## Bi2SbSe4 (space group #74)
HSE06 results
density of states within about 0.4 eV of the Fermi energy: 0.295 states/eV per atom

## HfZrVS6 (space group #8), spins alternating (010) planes
rVV10 results
atomic volume: 21.4 A^3/atom